Computed values

crystal	symmetry	system	method	remark	valence band maximum below the vacuum level [eV]
Ga2NP	Cm	(010) surface, 7.0 Å film	DFT-LDA	-	5.20
CoPS (1 1 0)	Pmn21	13.3 Å film	HSE06 hybrid DFT	-	5.59
SrHI	P4/nmm	nanosheet, 2 layers	HISS	-	7.39
Cd2ZnSe3 (1 1 0)	Cmc21	12.3 Å film	DFT (PBEsol)	-	5.73
InI2	-	(001) surface slab, about 11 Å thick, with Cl for the outermost I	HSE06 hybrid DFT	-	6.60
Zn3S2Se (10-10)	P31m	17.3 Å film	HSE06 hybrid DFT	-	6.56
TlInF3 (1 0 0)	I4/mmm	6.5 Å film	HSEsol	-	5.83
wolframite-type FeVO4 (0 0 1)	P2/c	4.8 Å film	r2SCAN meta-GGA	not the ground state	7.70
In6PSb5 (1 1 0)	C2/m	7.9 Å film	r2SCAN meta-GGA	-	4.54
ZrTiSnS6	-	neutral Sn-on-Ti antisite defect in a sheet, 36-atom cell	HSE06 hybrid DFT	-	7.07
Ga2Te5 (1 0 1)	I4/m	5.1 Å film	rSCAN	-	5.54
RhTaO4	P2/c	(001) surface, 5.1 Å film	BEEF-vdW	-	5.91
Ga2AlN2P (1 0 0)	Imm2	5.1 Å film	GAM	-	5.24
Sb2S3	P-1	nanosheet, 2 layers	DFT-LDA	-	5.68
In2B2PAs3	Cm	(010) surface, 9.3 Å film	DFT-LDA	-	4.54
PtSe2	R-3m	sheet, 1 layer	MS-PBEl	-	5.63
La2ZnPtO6 (11-20)	R-3	5.7 Å film	HISS+SOC	-	7.00
VS2	Cmce	nanosheet, 2 layers	r2SCAN+D3(BJ)	-	5.90
FrZnBi	P-6m2	(11-20) surface, 9.4 Å film	r2SCAN meta-GGA	-	3.43
LaTl5Te4 (1 0 0)	C2/m	9.9 Å film	DFT (PBEsol)	-	4.06
BaPdO3 (10-10)	P63mc	19.6 Å film	DFT-LDA	-	3.66
Li2YO6I (11-20)	R-3	10.3 Å film	HISS	-	8.24
Ca2AsH (1 0 0)	P4/nmm	6.5 Å film	DFT-LDA	-	3.47
SnGe (10-10)	P63mc	7.5 Å film, hydrogen-capped	DFT (PBEsol)	-	4.56
GaSe	-	S substituting for Se (site 1 of 3) in a sheet, 1 in 18	BLYP+D3(BJ)	-	5.33
BeZnSe2	-	(010) surface slab, about 8 Å thick ({110} on the underlying cubic axes), with Te for the outermost Se	r2SCAN meta-GGA	-	4.83
In2SnO5 (0 0 1)	Cmcm	10.5 Å film	HSE06 hybrid DFT	-	7.60
In3AlO6 (11-20)	P-6m2	6.8 Å film	r2SCAN+rVV10	-	6.22
Mg2CdO3 (0 1 0)	Cc	15.1 Å film	HISS	-	6.85
CuSbS (0 1 0)	Pnma	5.9 Å film	HISS	-	5.65
B2NP (1 1 0)	Pmc21	5.0 Å film	HLE17	-	6.76
SnZrS3 (0 1 0)	Pnma	7.4 Å film	DFT-LDA	-	6.19